We ran transition-state theory on PBEsol with r²SCAN+rVV10's prefactor on one adsorbed Cu atom at a step along the close-packed direction of Cu(100) with an alternating Cu–Si edge (remark: the same calculation in r2SCAN+rVV10 missed its lab check on barriers; the added element's arrangement is assumed) and found that its ledge-diffusion hop rate per path along the step bottom at 25 °C is 320000 s⁻¹, its ledge-diffusion hop rate per path along the step bottom at 100 °C is 8.4e+06 s⁻¹, its ledge-diffusion hop rate per path along the step bottom at 250 °C is 3.4e+08 s⁻¹ and its ledge-diffusion hop rate per path along the step bottom at 400 °C is 2.7e+09 s⁻¹.